Crystal	Case	Theory	Remark	Energy cost of removal at the easiest site found, with any ligands abstracted from the surface [eV]
initially bare Mo(110), after adsorbing 7.2 H per nm²	removal of one surface atom as Mo(g), 0.84 nm² cell	RPBE//r2SCAN+rVV10	not checked against measurements; an upper bound	7.10
(100)-(2×1) Si0.5Ge0.5 with a single H on each dimer atom, after trading 4.9 H per nm² for F	removal of one surface atom as SiF4(g), 1.23 nm² supercell	RPBE//r2SCAN+rVV10	not checked against measurements; a rebuilt layer, which a real surface needn't reach; an upper bound; one random arrangement of the alloy	1.45
initially bare Ge(100), with buckled dimers (p(2×2)), after adsorbing 0.8 HCl per nm²	removal of one surface atom as GeCl(g), 1.28 nm² cell	HSE06//r2SCAN+rVV10	not checked against measurements; an upper bound	4.47
diamond (100) surface, initially bare with (2×1) symmetric dimers, with 2.0 × 10¹⁴ F atoms/cm² adsorbed	removal of one surface atom as CF(g), 1.01 nm² supercell	r2SCAN+rVV10	not checked against measurements; an upper bound; its electronic state is in doubt; r2SCAN+rVV10's magnetism here may be an artefact	8.28
(0001) face of beta-Si3N4 bearing, per square nanometer, 6.0 F and 6.0 NH, then modified by adsorption of 2.7 HF per square nanometer	removal of one surface atom as NH3(g), 1.50 nm² supercell	HSE06//r2SCAN+rVV10	not checked against measurements; a rebuilt layer, which a real surface needn't reach; an upper bound	7.09
F/Si(100), coverage 8.5 F nm⁻², adsorbed on the clean p(2×2) buckled-dimer reconstruction	removal of one surface atom as SiF2(g), 1.18 nm² supercell	r2SCAN+rVV10	not checked against measurements; a rebuilt layer, which a real surface needn't reach; an upper bound	3.31
initially bare amorphous InGaZnO4 surface after substitution of 2 Br for each of 1.7 O atoms per nm²	removal of one surface atom as ZnBr2(g), 1.16 nm² supercell	r2SCAN+rVV10	not checked against measurements; an upper bound; one patch of a glass that a learned potential made	3.32
4H-SiC(0001), with one H on each top Si atom, after adsorbing 2.0 H per nm²	removal of one surface atom as CH4(g), 0.98 nm² cell	RPBE//r2SCAN+rVV10	not checked against measurements; a rebuilt layer, which a real surface needn't reach; an upper bound; on the hexagonally stacked one of this polytype's two terraces	2.08
initially bare Al(110), after adsorbing 4.4 I per nm²	removal of one surface atom as Al(g), 0.90 nm² cell	rev-vdW-DF2//r2SCAN+rVV10	not checked against measurements; an upper bound	3.57
F-adsorbed InP(110) (θ = 8.2 F/nm², initially adsorbate-free surface)	removal of one surface atom as InF(g), 1.47 nm² supercell	r2SCAN+rVV10	not checked against measurements; a rebuilt layer, which a real surface needn't reach; an upper bound	3.40
Br adsorbed on clean Cu(100), coverage 7.9 nm⁻²	removal of one surface atom as Cu(g), 1.01 nm² supercell	RPBE//r2SCAN+rVV10	not checked against measurements; an upper bound	3.19
hydroxylated wurtzite ZnO(0001), with 5.6 bridging OH per nm², after adsorbing 3.7 HCl per nm²	removal of one surface atom as ZnCl2(g), 1.08 nm² cell	r2SCAN+rVV10	not checked against measurements; a rebuilt layer, which a real surface needn't reach; an upper bound; the polar slab has an unscreened field	4.37